First-principles data

CsLaTe2 (R3m) / DFT (r2SCAN) / E_form -1.76 eV per atom
tetragonal V2NiSi (P4/mmm) / RPA@r²SCAN / E_form -0.38 eV per atom